Calculated properties

Q: What does r²SCAN give for polar orthorhombic (Pca21) HfO2 with Gd on 6.25% of the cation sites, Si on 3.12% of the cation sites and compensating vacancies on 1.56% of the O sites (stress-free, one quasi-random Hf29Gd2SiO63 cell, uniform polarization reversal with the polar and spacer layers swapping roles) (remark: not checked against measurements; includes an atom's hop to another site; another path to the same state is lower)?
A: The switching barrier Eb is 70.9 meV per formula unit.

Q: What does PBEsol ΔSCF on r²SCAN+rVV10 geometries give for a W atom (in F5W; bonded to 5 F, and to O of the surface) of reacted WF6 (split into F5W (on O) and F (on Si)) on dried non-crystalline SiO2 with strained, surface-exposed Si and free OH at an areal density of 1.4 nm⁻² (coverage 0.69 per nm²) (remark: its lab check passed, but had no case like this; one small patch, and a learned potential made the glass; the surface is metastable, as it has a lower form; its calibration, in a metal, may not carry over; other products may be lower; less sure, as electrons probably drifted into a level that the hole pulls down; functionals disagree widely; less sure for a transition metal in a compound)?
A: The W 4f7/2 binding energy (referenced to the vacuum level of the adsorbate-free surface, calibrated to one measured line) is 43.26 eV.

Task: estimate the RPBE//rev-vdW-DF2 result for the reaction SiBr2Cl* → SiBr2* + Cl* on Si-terminated C54-TiSi2(111).
Answer: forward barrier Ea,fwd, referenced to the adsorbed reactant 0.14 eV

Task: estimate the r²SCAN on r²SCAN+rVV10 geometries result for intact adsorbed HF on am-Al2O3 with a surface F concentration of 7.2 at./nm² (coverage 0.90 per nm²) (remark: one small patch, and a learned potential made the glass; the surface is metastable, as it has a lower form; at best metastable, as a reacted form is lower; a bond of the surface opens).
Answer: adsorbate-induced vacuum level shift relative to the adsorbate-free surface 0.03 eV

Q: What does ωB97M-V//ωB97X-D3(BJ) give for gaseous Ta(NtBu)F (name: (tert-butylimido)fluorotantalum) (remark: spin-contaminated)?
A: The relative electronic energy of the triplet (singlet = 0) is 0.38 eV.

Task: estimate the GGA-PBEsol result for rutile TiO2 ((111) film strained 25% of the way to the lattice of MoO2, space group C2/c) (remark: not checked against measurements).
Answer: energy cost of straining the stress-free cell 5.1 meV per formula unit, mean in-plane stress (positive for tension) 2.3 GPa, εin-plane imposed through the basal lattice constant (tensile strain positive) 1.37 % and in-plane strain imposed via lattice parameter c (positive = tensile) -1.41 %

Q: What does optB88-vdW//rev-vdW-DF2 give for the H-transfer step from adsorbed CH2CHCO to the Ru(0001) surface, CH2CHCO* → CHCHCO* + H* (remark: the same calculation in rev-vdW-DF2 missed its lab check)?
A: The forward barrier Ea,fwd, referenced to the adsorbed reactant is 0.24 eV.

Q: What does ωB97X-D3(BJ) give for gaseous Ta(CH2Ph)Cl4⁻ (doublet, anion of: (benzyl)tetrachlorotantalum)?
A: The largest Cl–Ta–Cl bond angle is 175 degrees.

Task: estimate the transition-state theory on optB88-vdW//r²SCAN+rVV10 (no better than guessing on published processes) result for the initial uptake of (ethylcyclopentadienyl)(pyrrolyl)ruthenium with no inhibitor on bare Ru(0001) versus amorphous HfO2 with 6.7 OH per nm² (precursor at 10 Pa) (remark: r2SCAN+rVV10 missed its lab check on sticking probabilities; first steps on ideal surfaces, not a film's selectivity; one patch of a glass that a learned potential made; the limits are for a further step that takes 1 s or no time; this approach missed its lab check on selectivity; uptake on HfO2 may be too high; uptake on Ru(0001) may be too high).
Answer: lower estimate of log10 of the relative uptake rate, Ru(0001) vs. HfO2, at T = 250 °C 0.0, lower estimate of log10 of the relative uptake rate, Ru(0001) vs. HfO2, at T = 350 °C 0.0, upper limit of the common logarithm of the uptake rate on Ru(0001) divided by that on HfO2, 250 °C 4.4 and upper limit of the common logarithm of the uptake rate on Ru(0001) divided by that on HfO2, 350 °C 4.1

Q: What does LDA on r²SCAN+rVV10 geometries give for an unsupported 5-cation-layer (111) slab cleaved from ferroelectric o-Hf0.5Zr0.5O2 (Pca21) (polar axis c, Hf and Zr in alternate planes, with 1 × (NH2⁻ added on the positive face and H⁺ added on the negative face) per 45 Å² cell) (remark: not checked against measurements)?
A: The specific surface energy (mean of both faces, relative to the crystal and free NH3 at 0 K) is 1.2 J m⁻², the energy with respect to the bulk monoclinic (P21/c) phase and isolated NH3 at 0 K is 384.7 meV per cation, the E(parent bulk) − E(monoclinic P21/c bulk) is 43.3 meV per cation and the energy of reaction of the pristine film with NH3, per charge pair formed on its faces (negative if exothermic) is -2.182 eV.

Task: estimate the HSE06 on r²SCAN geometries result for a Zn atom (bonded to 5 O; to 4 O without the defect; 2.45 Å from the defect) at interstitial H (charge -1; as a hydroxyl; nearest metals Zn at 2.3 Å, Zn at 2.4 Å, In at 2.7 Å, Zn at 2.7 Å and Zn at 2.8 Å) in amorphous In-Zn oxide (In:Zn = 1:3) (remark: such values missed their lab check; a learned potential made the glass; it may ionize in a larger cell; metals trap two of the electrons, and in HSE06 such forms are almost never as stable as charge +1; the sign means little, as η is near 1).
Answer: ⁶⁷Zn NQCC (C_Q) 15.2 MHz

Task: estimate the rev-vdW-DF2 result for the H-transfer step from adsorbed CH3NCHO to the Cu(111) surface, CH3NCHO* → CH3NCO* + H*.
Answer: transition-state C–H bond length for the bond being broken 1.71 Å, rigid-slab imaginary frequency at the first-order saddle point, given as a positive number 619 cm^-1, q_Bader(ads) at the TS -0.60 e and zero-point vibrational energy correction to the forward reaction barrier -0.20 eV

Task: estimate the RPBE//rev-vdW-DF2 result for the reaction Pt(CH3)2* + H* → Pt(CH3)* + CH4* on Pt(111).
Answer: reaction barrier referenced to the separately adsorbed reactants 0.84 eV

Task: estimate the ωB97M-V//ωB97X-D3(BJ) result for gas-phase elimination of atomic fluorine from PF4⁺ yielding PF3⁺ (remark: not checked against measurements).
Answer: dissociation energy (T = 0 K) 6.14 eV

Q: What does rev-vdW-DF2 give for the surface reaction Mo(HN(CH3)2)(NH)(ads) → Mo(NH)(ads) + HN(CH3)2(ads) on Mo/N-terminated β-Mo2N(001) (remark: this method missed its lab check)?
A: The forward barrier Ea,fwd, referenced to the adsorbed reactant is 1.20 eV.

Q: What does r²SCAN with half a core hole give for an O atom (neighbours Zn at 1.96 Å (which has 5 O), Zn at 2.05 Å (5 O), Zn at 2.05 Å (5 O), In at 2.11 Å (6 O)) in amorphous oxide with a metal composition of In:Ga:Zn = 1:3:2 (defect-free, quenched sample 3, 1 eV broadening, energy scale calibrated to ZnO's measured peak) (remark: such values missed their lab check; a learned potential made the glass)?
A: The O K-edge onset energy (σ = 0.25 Mb) is 531.82 eV, the O K-edge XAS centroid (528–548 eV) is 538.91 eV, the energy of the 1st of 3 peaks in the oxygen K-edge X-ray absorption spectrum is 534.6 eV, the O K-edge NEXAFS peak energy (2nd peak out of 3) is 537.4 eV and the oxygen K-edge NEXAFS peak position (3rd peak out of 3) is 540.8 eV.

Q: What does HSE06 ΔSCF on r²SCAN geometries give for a nitrogen interstitial complexed with a phosphorus dopant on a nitrogen site in wurtzite gallium nitride (charge +1, atom: Ga with 3 N at 1.87 to 2.26 Å, 1 P at 2.11 Å and 2 Ga at 2.59 to 2.62 Å, part of the defect) (remark: such values missed their lab check, which had only other elements)?
A: The Ga 2p core-level shift relative to the perfect crystal is 0.75 eV.

Task: estimate the HSE06 + a hydrogenic model with r²SCAN's band mass result for a fluorine dopant on an oxygen site in rutile germanium dioxide (P4_2/mnm, no. 136) (remark: the host's gap may be too narrow; this method missed its lab check).
Answer: (+/0) donor level above the valence band 3.78 eV and (+/0) donor level below the conduction band 0.02 eV

Task: estimate the HSE result for O on N's site next to a vacancy of N in Si2N2O (Cmc21) (charge +1, spin 1/2, about C1 symmetry, nucleus: Si with 1 O at 1.62 Å and 3 N at 1.71 to 1.73 Å, 3.0 Å from the atom with the most spin) (remark: this charge is never the stable one; the isotropic part lacks core polarization).
Answer: smallest-magnitude principal value of the ²⁹Si hyperfine tensor -17.6 MHz, median-magnitude eigenvalue of A(²⁹Si) -17.7 MHz and ²⁹Si HF tensor principal value Aii (largest in magnitude) -22.5 MHz

Q: What does ωB97M-V/SMD//B3LYP-D4 give for the aqueous cleavage of the Si-N bond of Si(NHSiH3)2(OH)-NHSiH3 (a cluster model of silicon nitride) by H3PO4 with H3O⁺ (3 further explicit waters, etchant at 1 mol/L, its parts already together, associative path) (remark: this method missed its lab check; ωB97M-V's Si-N barriers are far below those from measured etch rates)?
A: The gas-phase electronic contribution to ΔG‡ at 25 °C is -29.8 kJ/mol, the continuum solvation contribution to the Gibbs energy of activation at 25 °C is -7.4 kJ/mol, the ZPE contribution to ΔG‡ at 25 °C is 14.7 kJ/mol, the thermal enthalpy contribution to ΔG‡ at 25 °C is -0.5 kJ/mol and the −TΔS‡ at 25 °C is 58.8 kJ/mol.

Task: estimate the r²SCAN result for an O atom (bonded to 3 In; 3.17 Å from the defect) at an O vacancy (charge 0; the missing O was bonded to 3 In and 1 Ga; nearest metals Ga at 1.5 Å, In at 1.8 Å, In at 2.4 Å, In at 3.3 Å and Ga at 3.3 Å) in amorphous InGaO_x (In/Ga = 3/1) (remark: not checked against measurements; a learned potential made the glass; with the core hole its sign may differ).
Answer: initial-state O 1s core-level shift (CLS) from the mean O binding energy in the defect-free film -0.45 eV and initial-state O 1s core-level binding energy shift relative to the same atom in the defect-free structure -0.53 eV

Q: What does ωB97M-V//ωB97X-D3(BJ) give for gaseous InS (name: indium monosulfide)?
A: The cation energy change on optimisation from the neutral molecule's geometry is -0.42 eV and the anion relaxation energy (E_relaxed − E_neutral geometry) is -0.01 eV.

Task: estimate the ωB97M-V//ωB97X-D3(BJ) result for the gas-phase dissociation GeH2(NHMe2)⁻ (in loosely held pieces) → GeH(NHMe2) + H⁻ (remark: not checked against measurements).
Answer: dissociation energy (T = 0 K) 2.44 eV

Task: estimate the HSE result for Tc on C's site in C (Fd-3m) (in its lowest form at each charge).
Answer: (0/-1) charge transition level above the VBM at -1.5% hydrostatic volume change 2.983 eV, (0/-1) charge transition level above the VBM at +1.5% hydrostatic volume change 2.970 eV, (0/-1) transition level above the valence band maximum under -2% biaxial (001) in-plane strain, for the lowest-energy orientation 2.977 eV, (0/-1) transition level above the valence band maximum under +2% biaxial (001) in-plane strain, for the lowest-energy orientation 2.783 eV, Fermi level above EV at which the stable charge state changes between 0 and -1, for the lowest-energy defect orientation at -1% strain under uniaxial stress along [110] 2.961 eV and Fermi level above EV at which the stable charge state changes between 0 and -1, for the lowest-energy defect orientation at +1% strain under uniaxial stress along [110] 2.925 eV